Computed values

Within ωB97X-D3(BJ), gaseous RhO(OH)2 (name: dihydroxooxorhodium) is found to have a Hirshfeld charge on the Rh atom of 0.62 e, a Hirshfeld charge on the lone O on the central Rh of -0.26 e, a Hirshfeld charge on each hydroxo ligand of -0.18 e, a Hirshfeld spin population on the Rh atom of 0.53, a Hirshfeld spin population on the lone O on the central Rh of 0.47 and a Hirshfeld spin population on each hydroxo ligand of 0.00.

Within ωB97X-D3(BJ), gaseous RhCp(C4H6)⁺ (doublet, cation of: (butadiene)(cyclopentadienyl)rhodium) is found to have a Hirshfeld charge on the Rh atom of 0.45 e, a Hirshfeld charge on the cyclopentadienyl ligand of 0.27 e, a Hirshfeld charge on the butadiene ligand of 0.28 e, a Hirshfeld spin population on the Rh atom of 0.51, a Hirshfeld spin population on the cyclopentadienyl ligand of 0.26 and a Hirshfeld spin population on the butadiene ligand of 0.23.

Within ωB97X-D3(BJ), gaseous Rh(EtCp)2⁺ (singlet, cation of: bis(ethylcyclopentadienyl)rhodium) is found to have a Hirshfeld charge on the Rh atom of 0.45 e and a Hirshfeld charge on each ethylcyclopentadienyl ligand of 0.28 e.

gaseous Rh(SiH3)⁺ (doublet, rearranged, cation of: (silyl)rhodium) was studied in ωB97X-D3(BJ), where its Hirshfeld charge on the Rh atom equals 0.53 e and its Hirshfeld spin population on the Rh atom equals 0.98.